Simulation summary

formula, space group, functional, result
InAl6Sb7, R3m, PET-OMat-S+D3(BJ) (machine-learned potential), modulus of rigidity (Hill average) 26.04 GPa; modulus of elasticity (Hill average) 66.94 GPa; elastic constant C11 91.40 GPa; elastic constant C12 35.01 GPa; elastic constant C13 28.83 GPa; elastic constant C33 99.89 GPa
ZnSc2InN, P4/mmm, MACE-MPA-0 (machine-learned potential), modulus of rigidity (Hill average) 57.57 GPa; modulus of elasticity (Hill average) 142.3 GPa; elastic constant C11 186.6 GPa; elastic constant C12 61.86 GPa; elastic constant C13 66.00 GPa; elastic constant C33 93.95 GPa
Lu3InC6N12, R3, hybrid DFT (HSE06), modulus of rigidity (Hill average) 28.48 GPa; modulus of elasticity (Hill average) 76.75 GPa; highest zone-center phonon frequency of the computed cell 2306 1/cm; Lu2C3N6–In2C3N6 mixing energy (R-3c endmembers as reference) 4.889 meV atom⁻¹; ν (Hill average) 0.347; aggregate compressional wave velocity VP 5.266 km/s
RbKMg2As2, P4mm, PET-OMat-S (machine-learned potential), modulus of rigidity (Hill average) 16.02 GPa; modulus of elasticity (Hill average) 39.12 GPa; elastic constant C11 59.34 GPa; elastic constant C12 9.11 GPa; elastic constant C13 13.19 GPa; elastic constant C33 29.59 GPa
Ag2AsS3, Imm2, DFT (PBEsol), modulus of rigidity (Hill average) 14.00 GPa; modulus of elasticity (Hill average) 38.80 GPa; ν (Hill average) 0.386; aggregate compressional wave velocity VP 3.891 km/s; polycrystalline transverse sound velocity 1.677 km/s; elastic Debye temperature θD 202.8 K
LiSrBi, P4/nmm, PET-OMat-S (machine-learned potential), modulus of rigidity (Hill average) 20.81 GPa; modulus of elasticity (Hill average) 50.31 GPa; elastic constant C11 62.62 GPa; elastic constant C12 12.43 GPa; elastic constant C13 18.49 GPa; elastic constant C33 38.92 GPa
lithium tetrabromozincate, I-4, optB88-vdW, modulus of rigidity (Hill average) 7.88 GPa; modulus of elasticity (Hill average) 20.68 GPa; elastic constant C11 24.58 GPa; elastic constant C12 16.96 GPa; elastic constant C13 14.80 GPa; elastic constant C33 23.35 GPa
Mg2ZrO4, C2/m, SevenNet-0 (machine-learned potential), modulus of rigidity (Hill average) 52.92 GPa; modulus of elasticity (Hill average) 139.1 GPa; ν (Hill average) 0.315; aggregate compressional wave velocity VP 7.360 km/s; polycrystalline transverse sound velocity 3.827 km/s; elastic Debye temperature θD 537.0 K
antimony orthophosphate, Cmcm, SevenNet-l3i5 (machine-learned potential), modulus of rigidity (Hill average) 25.73 GPa; modulus of elasticity (Hill average) 63.33 GPa; ν (Hill average) 0.230; aggregate compressional wave velocity VP 4.201 km/s; polycrystalline transverse sound velocity 2.486 km/s; elastic Debye temperature θD 337.0 K
SrZn2Bi2, P-3m1, PET-MAD-S 1.6 (machine-learned potential), modulus of rigidity (Hill average) 12.72 GPa; modulus of elasticity (Hill average) 34.35 GPa; elastic constant C11 72.05 GPa; elastic constant C12 19.78 GPa; elastic constant C13 23.92 GPa; elastic constant C33 64.50 GPa
K2AlTlI6, R3, DFT (PBEsol), modulus of rigidity (Hill average) 4.37 GPa; modulus of elasticity (Hill average) 11.83 GPa; elastic constant C11 24.70 GPa; elastic constant C12 14.99 GPa; elastic constant C13 11.80 GPa
BaMgTeSe, Pm, SevenNet-l3i5 (machine-learned potential), modulus of rigidity (Hill average) 15.34 GPa; modulus of elasticity (Hill average) 40.27 GPa; highest zone-center phonon frequency of the computed cell 211.0 1/cm; BaMgTe2–BaMgSe2 mixing energy (R3m endmembers as reference) 14.47 meV atom⁻¹; ν (Hill average) 0.313; aggregate compressional wave velocity VP 3.453 km/s
Mg3HgIr2Cu6, R3m, PET-MAD-S 1.6 (machine-learned potential), modulus of rigidity (Hill average) 55.95 GPa; modulus of elasticity (Hill average) 145.2 GPa; highest zone-center phonon frequency of the computed cell 324.4 1/cm; Mg2IrCu3–Hg2IrCu3 mixing energy (R-3m endmembers as reference) -21.60 meV atom⁻¹; ν (Hill average) 0.297; aggregate compressional wave velocity VP 4.432 km/s
AuGaTe2, I-42d, PET-OMat-S (machine-learned potential), modulus of rigidity (Hill average) 19.66 GPa; modulus of elasticity (Hill average) 51.21 GPa; elastic constant C11 60.45 GPa; elastic constant C12 35.55 GPa; elastic constant C13 34.53 GPa; elastic constant C33 58.03 GPa
MgRh2PdB, P4/mmm, SevenNet-l3i5 (machine-learned potential), modulus of rigidity (Hill average) 47.53 GPa; modulus of elasticity (Hill average) 130.3 GPa; elastic constant C11 292.1 GPa; elastic constant C12 121.1 GPa; elastic constant C13 106.9 GPa; elastic constant C33 259.1 GPa
BaCaOsO6, P3, DFT (PBEsol), modulus of rigidity (Hill average) 36.87 GPa; modulus of elasticity (Hill average) 95.65 GPa; highest zone-center phonon frequency of the computed cell 794.1 1/cm; Ca2OsO6–Ba2OsO6 mixing energy (P-3 endmembers as reference) 35.02 meV atom⁻¹; ν (Hill average) 0.297; aggregate compressional wave velocity VP 4.394 km/s